{"compound": "Ga₂SeS", "space_group": "R3m", "system": "atomically thin sheet, N = 2 layers", "method": "MACE-MPA-0+D3(BJ) (machine-learned potential)", "cleavage energy [J/m²]": 0.3}
{"compound": "Zr₃TiS₈", "space_group": "R3̄m", "system": "atomically thin sheet, layer count 1", "method": "HSE06+D3", "cleavage energy [J/m²]": 0.2}
{"compound": "NbW₂MoS₈", "space_group": "Pm", "system": "atomically thin sheet, N = 2 layers", "method": "rVV10", "cleavage energy [J/m²]": 0.5}
{"compound": "Au₂BrI", "space_group": "P4₂cm", "system": "atomically thin sheet, layer count 1", "method": "r2SCAN+D3(BJ)", "cleavage energy [J/m²]": 0.3}
{"compound": "Bi₂OS₂", "space_group": "C2/m", "system": "atomically thin sheet, layer count 1", "method": "rVV10", "cleavage energy [J/m²]": 0.5}
{"compound": "HfZr2S3Se3", "space_group": "R3", "system": "sheet, 3 layers", "method": "rVV10", "cleavage energy [J/m²]": 0.4}
{"compound": "Sc₂S₃", "space_group": "P3̄m1", "system": "atomically thin sheet, N = 2 layers", "method": "rev-vdW-DF2", "cleavage energy [J/m²]": 0.3}
{"compound": "N₂S₃Cl₂", "space_group": "P2₁", "system": "atomically thin sheet, N = 3 layers", "method": "r2SCAN+D4", "cleavage energy [J/m²]": 0.3}
{"compound": "ZrSnS₂Se₂", "space_group": "C2/m", "system": "atomically thin sheet, N = 2 layers", "method": "HSE06+D3", "cleavage energy [J/m²]": 0.2}
{"compound": "Zr2PS2", "space_group": "R-3m", "system": "sheet, 1 layer", "method": "rVV10", "cleavage energy [J/m²]": 0.4}
{"compound": "In₃GaSe₂S₂", "space_group": "Pm", "system": "atomically thin sheet, N = 2 layers", "method": "rev-vdW-DF2", "cleavage energy [J/m²]": 0.3}
{"compound": "W₃MoS₈", "space_group": "Pm", "system": "atomically thin sheet, N = 2 layers", "method": "MACE-MPA-0+D3(BJ) (machine-learned potential)", "cleavage energy [J/m²]": 0.5}